Computed values

r2SCAN with a full core hole predicts that an O atom (neighbours Ga at 1.79 Å (which has 4 O), In at 2.05 Å (5 O), Zn at 2.09 Å (5 O)) in amorphous form of InGaZnO4 (defect-free, melt-quenched sample 1, broadened by 1 eV, energy scale aligned to the experimental peak of ZnO) (remark: such values missed their lab check; a learned potential made the glass) has an O K-edge absorption onset at a cross section of 0.25 Mb of 531.51 eV, an O K-edge XAS centroid (528–548 eV) of 538.66 eV, a X-ray absorption peak energy E_p (O K edge, 1st of 3 peaks) of 533.9 eV, a position of the 2nd of 3 oxygen K-edge absorption peaks of 541.0 eV and an O K-edge photoabsorption peak location (no. 3 of 3) of 545.8 eV. r2SCAN with half a core hole gives an O atom (neighbours Zn at 1.93 Å (which has 5 O), In at 2.10 Å (6 O), In at 2.16 Å (5 O), In at 2.21 Å (5 O)) in amorphous 3:1:2 indium-gallium-zinc oxide (defect-free, melt-quenched sample 3, broadened by 1 eV, energy scale aligned to the experimental peak of ZnO) (remark: such values missed their lab check; a learned potential made the glass) an O K-edge absorption onset at a cross section of 0.25 Mb of 531.77 eV, an O K-edge XAS centroid (528–548 eV) of 538.94 eV, a X-ray absorption peak energy E_p (O K edge, 1st of 4 peaks) of 533.3 eV, a position of the 2nd of 4 oxygen K-edge absorption peaks of 535.1 eV, an O K-edge photoabsorption peak location (no. 3 of 4) of 544.2 eV and a photon energy of the 4th of 4 absorption maxima at the oxygen K edge of 547.5 eV. r2SCAN with a full core hole predicts that an O atom (neighbours Ga at 1.92 Å (which has 4 O), Zn at 1.99 Å (4 O), In at 2.15 Å (5 O), In at 2.48 Å (6 O); 2.55 Å from the defect) at an O vacancy (charge 0; the missing O was bonded to 2 In, 1 Ga and 1 Zn; nearest metals In at 1.4 Å, Ga at 1.7 Å, Zn at 2.5 Å, In at 2.5 Å and In at 3.7 Å) in amorphous In-Ga-Zn oxide (In:Ga:Zn = 3:1:1) (1 eV broadening, energy scale calibrated to ZnO's measured peak) (remark: such values missed their lab check; a learned potential made the glass) has an O K-edge absorption onset at a cross section of 0.25 Mb of 532.07 eV, an O K-edge XAS centroid (528–548 eV) of 538.38 eV, a X-ray absorption peak energy E_p (O K edge, 1st of 3 peaks) of 533.9 eV, a position of the 2nd of 3 oxygen K-edge absorption peaks of 537.7 eV and an O K-edge photoabsorption peak location (no. 3 of 3) of 542.8 eV. LAK with a full core hole on r2SCAN geometries predicts that an O atom (neighbours Ga at 1.96 Å (which has 5 O), In at 2.07 Å (5 O), In at 2.12 Å (6 O); 3.97 Å from the defect) at an O vacancy (charge 0; the missing O was bonded to 2 Ga and 1 Zn; nearest metals Zn at 1.6 Å, Ga at 1.6 Å, Ga at 1.6 Å, Ga at 3.1 Å and Ga at 3.3 Å) in amorphous In-Ga-Zn oxide (In:Ga:Zn = 1:2:1) (1 eV broadening, energy scale calibrated to ZnO's measured peak) (remark: such values missed their lab check; a learned potential made the glass) has an O K-edge absorption onset at a cross section of 0.25 Mb of 530.45 eV, an O K-edge XAS centroid (528–548 eV) of 538.45 eV, a X-ray absorption peak energy E_p (O K edge, 1st of 4 peaks) of 533.7 eV, a position of the 2nd of 4 oxygen K-edge absorption peaks of 535.7 eV, an O K-edge photoabsorption peak location (no. 3 of 4) of 541.4 eV and a photon energy of the 4th of 4 absorption maxima at the oxygen K edge of 545.6 eV.